Compound & Symmetry & System & Theory & Volume [A^3/atom] \\
\hline
HfNbTi2O8 & Cm & -0.8% biaxial strain in the (100) plane & SevenNet-l3i5 (machine-learned potential) & 13.3 \\